First-principles data

r2SCAN ΔSCF run on baddeleyite-type hafnium(IV) oxide, C_O–C_O center, charge +2, on the O site with 3 Hf at 2.04 to 2.14 Å, atom: C with 1 C at 1.25 Å and 3 Hf at 2.35 to 2.69 Å, part of the defect (remark: such values missed their lab check) finished: core-level C 1s binding-energy shift (relative to interstitial C at charge +4) = -7.95 eV, initial-state part of the C 1s shift (relative to interstitial C at charge +4) = -7.06 eV, final-state (screening) part of the C 1s shift (relative to interstitial C at charge +4) = -0.89 eV
r2SCAN+rVV10 run on antiparallel bilayer of SnS2 on GaSe midway between AbbA BaC and AbbA CbA stacking, registry given bottom first, anions in caps, strained to a shared lattice constant a (remark: not checked against measurements) finished: energy relative to AbbA BaC stacking = 15.74 meV per unit cell, interlayer spacing between the facing atomic planes = 3.300 Å, electrostatic potential step (vacuum above minus below) = -54.9 mV
ωB97M-V//r2SCAN+rVV10 run on hydroxylated wurtzite ZnO(0001) with 5.6×10¹⁴ cm⁻² bridging OH groups, reaction O-H* + O-GaEt2* → (O)2GaEt* + C2H6 (later ligand exchange; following O-H* + GaEt3 → O-GaEt2* + C2H6; the grafted Ga is bonded to one O and one OH of the surface), in-plane supercell area 1.08 nm² (remark: r2SCAN+rVV10 missed its lab check on barriers; may be largely strain; the polar slab has an unscreened field) finished: activation barrier = 1.56 eV, reverse barrier (from the adsorbed products) = 1.02 eV
r2SCAN meta-GGA run on cubic diamond (carbon), Si_C–H_i center, charge -1, C3v symmetry, local vibrational mode: the highest of 2, mainly a stretch of Si-H finished: share of the mode's kinetic energy (on the defect's H) = 0.97, angle of the motion from a ⟨111⟩ direction (for the defect's H) = 1 degrees
r2SCAN-D4//ωB97X-D3(BJ) run on the gas-phase dissociative ionization e⁻ + GeCl2(NEtMe) → GeCl(NEtMe)⁺ + Cl + 2 e⁻ (remark: not checked against measurements) finished: thermochemical threshold energy at 0 K = 10.33 eV
rev-vdW-DF2//r2SCAN+rVV10 run on α-cristobalite SiO2(101) with 4.9 single silanols per nm², reaction O-SiMe2(NMe2)* + H → O-SiMe(NMe2)* + CH4 (ligand's removal by a hydrogen atom; following O-H* + SiMe2(NMe2)2 → O-SiMe2(NMe2)* + HNMe2; the grafted Si is bonded to one O of the surface), 1.63 nm² cell (remark: not checked against measurements) finished: activation barrier (from the adsorbed state) = 0.96 eV, transition-state energy (relative to the separated reactants) = 0.91 eV, reverse barrier (from the adsorbed products) = 1.85 eV, overall barrier (largest rise from any state to a later one, desorption included) = 0.96 eV
DFT (PBEsol) run on Mn-decorated Σ13 [001](510) symmetrical tilt boundary in fcc copper, occupying Cu lattice sites, 3.07 solutes per nm² finished: magnetic moment of the Mn solute = 3.89 μB
scalar-relativistic r2SCAN run on technetium–hafnium neutral-atom pair in isolation, lowest electronic state found, unrestricted calculation finished: net number of unpaired spins (1.4 Å apart) = 1, net number of unpaired spins (1.5 Å apart) = 1, net number of unpaired spins (1.6 Å apart) = 1, net number of unpaired spins (1.8 Å apart) = 1, net number of unpaired spins (2 Å apart) = 1